SnSe (stannous selenide) (space group I4/m, #87), (001) in-plane biaxial strain of +1.6% by HSE06 => calculated minimum direct band gap 1.863 eV; vs observed: unstrained SnSe (Pnma): smallest direct gap = 1.3 eV (bulk)